Computed values

* Sr₂GeN₂ [Cmce, #64], r2SCAN-optimized geometry with lattice parameters a < b < c: HSE06 + Boltzmann transport with a constant mean free path (remark: not checked against measurements; its Fermi surface is small, so slight doping could change this greatly; this method found a gap on its coarse mesh, which may be false) three-axis-averaged transverse orbital Δρ/ρ(0) at Bℓ = 100 T nm (ℓ the mean free path) 9.6 %, three-axis-averaged transverse orbital Δρ/ρ(0) at Bℓ = 1000 T nm (ℓ the mean free path) 240 %, longitudinal orbital magnetoresistance Δρ/ρ at Bℓ = 100 T nm, averaged over three axes 5.1 %, longitudinal orbital magnetoresistance Δρ/ρ at Bℓ = 1000 T nm, averaged over three axes 20 %
* YRh4B4 [P42/nmc], r2SCAN structure: PBEsol + Boltzmann transport with a constant mean free path (remark: not checked against measurements) three-axis-averaged transverse orbital Δρ/ρ(0) at Bℓ = 100 T nm (ℓ the mean free path) 2.2 %, three-axis-averaged transverse orbital Δρ/ρ(0) at Bℓ = 1000 T nm (ℓ the mean free path) 42 %, longitudinal orbital magnetoresistance Δρ/ρ at Bℓ = 100 T nm, averaged over three axes 1.1 %, longitudinal orbital magnetoresistance Δρ/ρ at Bℓ = 1000 T nm, averaged over three axes 16 %
* Heusler Ni₂NbGa [Fm3̄m, #225], relaxed using the r2SCAN functional: HSE06 + Boltzmann transport with a constant mean free path (remark: not checked against measurements; the lattice has imaginary phonons at 295 K in one or more functionals) three-axis-averaged transverse orbital Δρ/ρ(0) at Bℓ = 100 T nm (ℓ the mean free path) 0.66 %, three-axis-averaged transverse orbital Δρ/ρ(0) at Bℓ = 1000 T nm (ℓ the mean free path) 38 %, longitudinal orbital magnetoresistance Δρ/ρ at Bℓ = 100 T nm, averaged over three axes 0.21 %, longitudinal orbital magnetoresistance Δρ/ρ at Bℓ = 1000 T nm, averaged over three axes 3.9 %
* Heusler CuAuZn₂ [Fm3̄m, #225], relaxed using the r2SCAN functional: r2SCAN + spin-orbit coupling + Boltzmann transport with a constant mean free path (remark: not checked against measurements; the lattice has imaginary phonons at 295 K in one or more functionals) three-axis-averaged transverse orbital Δρ/ρ(0) at Bℓ = 100 T nm (ℓ the mean free path) 0.38 %, three-axis-averaged transverse orbital Δρ/ρ(0) at Bℓ = 1000 T nm (ℓ the mean free path) 16 %, longitudinal orbital magnetoresistance Δρ/ρ at Bℓ = 100 T nm, averaged over three axes 0.19 %, longitudinal orbital magnetoresistance Δρ/ρ at Bℓ = 1000 T nm, averaged over three axes 8.8 %
* Rh₂Sb [Pnma, #62], after r2SCAN structural relaxation, unit cell with b < a < c: r2SCAN + Boltzmann transport with a constant mean free path (remark: not checked against measurements) three-axis-averaged transverse orbital Δρ/ρ(0) at Bℓ = 100 T nm (ℓ the mean free path) 1.9 %, three-axis-averaged transverse orbital Δρ/ρ(0) at Bℓ = 1000 T nm (ℓ the mean free path) 55 %, longitudinal orbital magnetoresistance Δρ/ρ at Bℓ = 100 T nm, averaged over three axes 0.78 %, longitudinal orbital magnetoresistance Δρ/ρ at Bℓ = 1000 T nm, averaged over three axes 16 %
* Cu₂ScAl [Fm3̄m, #225], relaxed using the r2SCAN functional: r2SCAN + Boltzmann transport with a constant mean free path (remark: not checked against measurements) three-axis-averaged transverse orbital Δρ/ρ(0) at Bℓ = 100 T nm (ℓ the mean free path) 0.68 %, three-axis-averaged transverse orbital Δρ/ρ(0) at Bℓ = 1000 T nm (ℓ the mean free path) 38 %, longitudinal orbital magnetoresistance Δρ/ρ at Bℓ = 100 T nm, averaged over three axes 0.21 %, longitudinal orbital magnetoresistance Δρ/ρ at Bℓ = 1000 T nm, averaged over three axes 4.3 %
* Lu3Ni7B2 [P63/mmc], r2SCAN structure: r2SCAN + Boltzmann transport with a constant mean free path (remark: not checked against measurements) three-axis-averaged transverse orbital Δρ/ρ(0) at Bℓ = 100 T nm (ℓ the mean free path) 2.5 %, three-axis-averaged transverse orbital Δρ/ρ(0) at Bℓ = 1000 T nm (ℓ the mean free path) 53 %, longitudinal orbital magnetoresistance Δρ/ρ at Bℓ = 100 T nm, averaged over three axes 1.1 %, longitudinal orbital magnetoresistance Δρ/ρ at Bℓ = 1000 T nm, averaged over three axes 19 %
* 2H Cu₃Al martensite, r2SCAN-relaxed structure, a < c < b: PBEsol + Boltzmann transport with a constant mean free path (remark: not checked against measurements) three-axis-averaged transverse orbital Δρ/ρ(0) at Bℓ = 100 T nm (ℓ the mean free path) 1.9 %, three-axis-averaged transverse orbital Δρ/ρ(0) at Bℓ = 1000 T nm (ℓ the mean free path) 38 %, longitudinal orbital magnetoresistance Δρ/ρ at Bℓ = 100 T nm, averaged over three axes 0.86 %, longitudinal orbital magnetoresistance Δρ/ρ at Bℓ = 1000 T nm, averaged over three axes 16 %